DFT results

Crystal; System; Functional; Remark; Stable charge with the Fermi level at the VBM of Al0.25Ga0.75N [e]; Stable charge with the Fermi level at the CBM of Al0.25Ga0.75N [e]
H interstitial near Si3N4 on both polar faces of Al0.25Ga0.75N; in the amorphous Si3N4 layer adjoining the N face of Al0.25Ga0.75N, (000-1), 0.1 Å away from interface 2, the +1 charge state binding to 1 N, the -1 state to 1 Si; DFT-r2SCAN; "one site in one model; shallow levels aren't counted"; 1; -1